Simulation summary

r2SCAN gives In2TiO5 in Pnma a zz component of the Ti electric-field-gradient tensor in its principal axis system of -6.40 ×10²¹ V/m², an EFG asymmetry parameter η at the Ti site of 0.25, a Ti NQCC (absolute value) of 38.2 MHz and a highest pure quadrupole resonance frequency of titanium of 8.14 MHz.